* GaAlTeSSe (#1): LDA (remark: doubtful: it includes the strain energy of another functional's geometry) energy relative to the composition-weighted average of GaAlS₂Se and GaAlTe₂Se in their Cm forms 9.131 meV atom⁻¹